First-principles data

DFT-r2SCAN predicts that Al8 Ca3 Cu2 Pt2 Sr1 in Cm has an average distance from Sr to its 15 nearest neighbors of 3.378 Å and an average distance from Ca to its 15 nearest neighbors of 3.362 Å.